Crystal & Case & Functional & d(Sn–N) at the TS (bond formed) [angstrom] & d(H–O) at the TS (bond formed) [angstrom] & d(H–N) at the TS (bond formed) [angstrom] & d(N–H) at the TS (bond cleaved) [angstrom] & d(O–H) at the TS (bond cleaved) [angstrom] & d(Sn–N) at the TS (bond cleaved) [angstrom] \\
\hline
α-cristobalite SiO2(101) with 4.9 single silanols per nm² & reaction O-Sn(NMe2)3* + NH3 → O-Sn(NH2)(NMe2)2* + HNMe2 (co-reactant's ligand exchange; following O-H* + Sn(NMe2)4 → O-Sn(NMe2)3* + HNMe2; the grafted Sn is bonded to one O of the surface), 1.63 nm² cell & r2SCAN+rVV10 & 2.32 & 1.81 & 1.35 & 1.03 & 1.17 & 2.16 \\